Simulation summary

DD-PBE0 on HSE06 geometries predicts that a N–N defect pair (N_B–N_B) in h-boron nitride (at the measured lattice, charge -1, spin 1/2, about C1 symmetry, nucleus: B with 3 N at 1.46 to 1.49 Å, 2.5 Å from the atom with the most spin) (remark: a lower, rearranged state exists) has an isotropic component of the boron-11 hyperfine interaction of 10.6 MHz, an axial part b of the boron-11 hyperfine tensor (where A∥ = a + 2b) of 1.68 MHz, a boron-11 quadrupole coupling constant (QCC) of 3.00 MHz and a Voronoi spin population of the atom of 0.014 electrons.